Computed values

| compound | space group | case | method | remark | result |
|---|---|---|---|---|---|
| Ti10PdPt | C2/m | - | DFT-r2SCAN | - | calculated band gap 0.00 eV |
| stannite Cu2ZnGeS4 | I-42m | Ca substituting for Cu, 1 in 10 | DFT-PBEsol | - | substitution energy -1.54 eV |
| Y8GaSe4S3 | #166 | - | HISS | - | density of states within about 0.4 eV of the Fermi level 0.275 states/eV per atom |
| Ga3TeSeS | - | aluminum incorporated on the gallium sublattice (next to 1 Ga, 1 S and 2 Te) in a sheet, 16.7% Al doping | DFT-PBEsol | doubtful | ionization energy 5.24 eV |
| SnPt2STe5 | #8 | - | HSE06+D3(BJ) | - | density of states within about 0.4 eV of the Fermi level 0.190 states/eV per atom |
| MgBi2 | C2/m | (001) surface, 8.6 Å film | DFT-HSE06 | - | calculated band gap 0.00 eV |
| ScRh4Ga3 | #47 | neutral gallium vacancy (next to 6 Ga and 8 Rh), 32-atom simulation cell, with respect to the elemental phases | DFT-HSE06 | doubtful: it includes the strain energy of another functional's geometry | formation energy 1.88 eV |
| RhNi2Zn3 | P4/mmm | - | DFT-PBEsol | - | calculated band gap 0.00 eV |
| L12 MnPt3(3 1 1) slab | #221 | film thickness 7.0 Å | DFT-PBEsol | - | calculated band gap 0.00 eV |
| Sr2IrZn(11-20) slab | #160 | film thickness 15.1 Å | DFT-HSE06 | - | density of states within about 0.2 eV of the Fermi level 0.567 states/eV per atom |
| HfNbN2 | #57 | neutral hafnium vacancy, 32 atoms/cell | DFT-r2SCAN | - | density of states within about 0.4 eV of the Fermi level 0.323 states/eV per atom |
| Ti5PdSb2 | #15 | hafnium incorporated on the titanium sublattice (6-fold site), 1 of 20 replaced | r²SCAN+SOC | - | density of states within about 0.4 eV of the Fermi level 1.110 states/eV per atom |
| La3NTe3 | #12 | phosphorus incorporated on the tellurium sublattice (next to 5 La and 1 Te), 16.7% P doping | DFT-HSE06 | - | calculated widest gap near the Fermi level 0.971 eV; calculated gap between filled and empty levels 0.971 eV; net spin moment of the cell 1 μB; largest spin moment on one atom 0.378 μB |
| vanadium diselenide (VSe2) | - | iodine incorporated on the selenium sublattice in a sheet, 12.5% I doping | r²SCAN+rVV10 | doubtful | work function 4.79 eV |
| CdSn5Se6(0 1 0) slab | #12 | film thickness 18.8 Å | DFT-r2SCAN | - | electron affinity 4.26 eV |
| La3Ag4Sn2Ge2 | C2/m | (110) surface, 19.4 Å film | DFT-HSE06 | doubtful: it includes the strain energy of another functional's geometry | surface energy 1.07 J/m2 |